| crystal | space group | functional | enthalpy of mixing ΔH_mix from the Imm2 end members Rb₄Al₅In and Rb₄InGa₅ [meV per atom] |
|---|---|---|---|
| ordered Rb₂Al₀.₅In₀.₅Ga₂ | Imm2, orthorhombic | HSE06 | -10.57 |
| Rb4Al2InGa3 | Cm | r²SCAN | -20.41 |